DFT results

## a-InGaZnO (In:Ga:Zn = 4:1:1), O atom (bonded to 2 In and 1 Ga; 3.93 Å from the defect) at interstitial H (charge -1; as a hydroxyl; nearest metals Ga at 2.5 Å, Ga at 2.5 Å, In at 2.6 Å, In at 2.7 Å and In at 2.8 Å)
HSE06 on r2SCAN geometries results
remark: such values missed their lab check; a learned potential made the glass; the structure isn't a minimum in HSE06; metals trap two of the electrons, and in HSE06 such forms are almost never as stable as charge +1
C_Q (e²qQ/h) of ¹⁷O: 4.54 MHz